{"compound": "zinc blende SiGe", "system": "silicon-site platinum, an ordered alloy, charge +1, spin 1/2, about C3v symmetry, nucleus: Si with 4 Ge at 2.39 to 2.41 Å, 4.02 Å from the atom with the most spin, mean of 3 alike", "method": "r²SCAN on HSE06 geometries", "remark": "sensitive to the k-mesh", "Voronoi spin population of the atom [electrons]": 0.039}
{"compound": "dissociation of adsorbed Ru(C6H6) into adsorbed Ru and adsorbed C6H6 on the mixed Al/Ru-terminated RuAl(110) surface", "method": "optB88-vdW//rev-vdW-DF2", "remark": "this method puts whole depositions too far uphill", "reaction energy for separately adsorbed reactants and products [eV]": 0.67}